First-principles data

We ran PBEsol on Si: the Si(001) surface with 1 Ge and 3 H added, structure ccb383 and found that its E − E_start is 0.64 eV.